Simulation summary

formula  symmetry  case  theory  remark  result
Ta  Im-3m  Li migration by the interstitial mechanism  PBEsol on r2SCAN geometries  the same calculation in r2SCAN missed its lab check  energy of the highest transition state relative to the substitutional impurity 2.51 eV
Gd-doped monoclinic HfO2 (P21/c) with Gd on 6.25% of cation sites and charge-compensating vacancies on 1.56% of O sites  -  lattice-matched to the polar phase's (111) plane under +2% biaxial strain, own minimum-energy orientation, cation disorder from a single Hf30Gd2O63 SQS  r²SCAN  not checked against measurements  total energy relative to the ferroelectric orthorhombic (Pca2_1) film -2.8 meV per formula unit
baddeleyite (zirconium dioxide)  -  nearest-neighbor Si_Zr–Sc_Zr pair, charge -1, atom: Sc with 7 O at 2.06 to 2.33 Å, part of the defect  PBEsol ΔSCF on r2SCAN geometries  such values missed their lab check, which had only other elements  Sc 2p core-level shift with respect to Sc_Zr in the -1 charge state -0.02 eV
hafnon (hafnium orthosilicate)  -  nearest-neighbor N_O–F_O pair, charge -1, spin 1/2, about Cs symmetry, nucleus: O with 1 Si at 1.66 Å and 2 Hf at 2.14 Å, 2.7 Å from the atom with the most spin  r2SCAN on HSE06 geometries  this charge is never the stable one; in a test radical the isotropic part was over 25% off the all-electron value  ¹⁷O A_iso -85.3 MHz; anisotropic part b of the ¹⁷O hyperfine interaction (A∥ = a_iso + 2b) -11.1 MHz